First-principles data

At the rev-vdW-DF2 level, the SiCl2I2* → SiCl2I* + I* step on the Si-terminated IrSi(011) slab (axes b < a < c) (remark: DFT didn't follow the whole path) shows a d(Si–I) at the transition state for the bond being cleaved of 2.70 Å, a magnitude of the imaginary frequency at the transition state in the rigid-slab approximation of 34 cm^-1, a net adsorbate charge at the transition state from Bader analysis of -0.12 e and an E_ZPE(TS) − E_ZPE(IS) of -0.02 eV.
At the rev-vdW-DF2 level, dissociation of I from adsorbed SiI3OC(CH3)(CHC(CH3)(O)), leaving SiI2OC(CH3)(CHC(CH3)(O))* with I* also adsorbed, on the Si-terminated (111) facet of NiSi2 shows a d(Si–I) at the transition state for the bond being cleaved of 2.86 Å, a magnitude of the imaginary frequency at the transition state in the rigid-slab approximation of 52 cm^-1, a net adsorbate charge at the transition state from Bader analysis of -1.65 e and an E_ZPE(TS) − E_ZPE(IS) of -0.04 eV.
According to rev-vdW-DF2, loss of one I atom from adsorbed SiBr3I to the surface, forming SiBr3* and I*, on Si-terminated TaSi2(10-12) has a d(Si–I) at the transition state for the bond being cleaved of 2.81 Å, a magnitude of the imaginary frequency at the transition state in the rigid-slab approximation of 47 cm^-1, a net adsorbate charge at the transition state from Bader analysis of -0.36 e and an E_ZPE(TS) − E_ZPE(IS) of -0.02 eV.
According to rev-vdW-DF2, the reaction SiIOC(CH3)(CHC(CH3)(O))* → SiOC(CH3)(CHC(CH3)(O))* + I* on Si-terminated PtSi(011) (axes b < a < c) has a d(Si–I) at the transition state for the bond being cleaved of 2.73 Å, a magnitude of the imaginary frequency at the transition state in the rigid-slab approximation of 47 cm^-1, a net adsorbate charge at the transition state from Bader analysis of -1.17 e and an E_ZPE(TS) − E_ZPE(IS) of -0.02 eV.
At the rev-vdW-DF2 level, SiFI* dissociation to SiF* + I* over the hexagonal MoSi2(10-11) surface with Si termination (remark: the surface itself rearranges) shows a d(Si–I) at the transition state for the bond being cleaved of 3.26 Å, a magnitude of the imaginary frequency at the transition state in the rigid-slab approximation of 67 cm^-1, a net adsorbate charge at the transition state from Bader analysis of -0.31 e and an E_ZPE(TS) − E_ZPE(IS) of -0.01 eV.
At the rev-vdW-DF2 level, the reaction SiI* → I* + Si* on Si-terminated tetragonal WSi2(112) shows a d(Si–I) at the transition state for the bond being cleaved of 2.59 Å, a magnitude of the imaginary frequency at the transition state in the rigid-slab approximation of 25 cm^-1, a net adsorbate charge at the transition state from Bader analysis of -0.13 e and an E_ZPE(TS) − E_ZPE(IS) of -0.01 eV.
According to rev-vdW-DF2, the reaction SiF2I* → SiF2* + I* on Si-terminated C49-TiSi2(021) (axes a < c < b) (remark: the surface itself rearranges; an earlier saddle may be higher) has a d(Si–I) at the transition state for the bond being cleaved of 3.68 Å, a magnitude of the imaginary frequency at the transition state in the rigid-slab approximation of 70 cm^-1, a net adsorbate charge at the transition state from Bader analysis of -0.61 e and an E_ZPE(TS) − E_ZPE(IS) of -0.02 eV.
According to rev-vdW-DF2, the splitting of surface-bound SiIOCH(CH2N(CH3)2)(CH3) into surface-bound SiOCH(CH2N(CH3)2)(CH3) and one iodine adatom on the NiSi(111) face terminated by both nickel and silicon has a d(Si–I) at the transition state for the bond being cleaved of 2.80 Å, a magnitude of the imaginary frequency at the transition state in the rigid-slab approximation of 26 cm^-1, a net adsorbate charge at the transition state from Bader analysis of -0.23 e and an E_ZPE(TS) − E_ZPE(IS) of -0.01 eV.
At the rev-vdW-DF2 level, I elimination from adsorbed cyclo[C(CH2CH3)(SiI)CHCHCHCH] to adsorbed cyclo[C(CH2CH3)(Si)CHCHCHCH] plus adsorbed I on the Si-terminated CoSi2(111) surface (remark: the saddle has no imaginary mode on a rigid slab; an earlier saddle may be higher) shows a d(Si–I) at the transition state for the bond being cleaved of 3.22 Å, a net adsorbate charge at the transition state from Bader analysis of 0.03 e and an E_ZPE(TS) − E_ZPE(IS) of 0.00 eV.
According to rev-vdW-DF2, loss of one I atom from adsorbed SiCl2I to the surface, forming SiCl2* and I*, on Si-terminated NbSi2(10-12) has a d(Si–I) at the transition state for the bond being cleaved of 3.32 Å, a magnitude of the imaginary frequency at the transition state in the rigid-slab approximation of 47 cm^-1, a net adsorbate charge at the transition state from Bader analysis of -0.53 e and an E_ZPE(TS) − E_ZPE(IS) of -0.01 eV.
According to rev-vdW-DF2, the decomposition of chemisorbed or physisorbed SiI3CH2CHCH2 to surface-bound SiI2CH2CHCH2 and I on Co/Si-terminated CoSi(100) has a d(Si–I) at the transition state for the bond being cleaved of 2.55 Å, a magnitude of the imaginary frequency at the transition state in the rigid-slab approximation of 40 cm^-1, a net adsorbate charge at the transition state from Bader analysis of -0.24 e and an E_ZPE(TS) − E_ZPE(IS) of -0.01 eV.